{"compound": "tetragonal Pt2NiAl", "space_group": "No. 123", "method": "r²SCAN", "maximum on-site magnetic moment [μ_B]": 0.70, "saturation magnetic polarisation J_s [T]": 0.18, "absolute DOS spin polarization at E_F [%]": 52, "energy change from FM to the most stable non-FM ordering [meV per magnetic atom]": 13}
{"compound": "rhombohedral Ca7BeNb8F48", "space_group": "No. 160", "method": "r²SCAN", "remark": "the magnetic order is undecided", "maximum on-site magnetic moment [μ_B]": 0.53, "saturation magnetic polarisation J_s [T]": 0.08, "energy change from FM to the most stable non-FM ordering [meV per magnetic atom]": 0.0}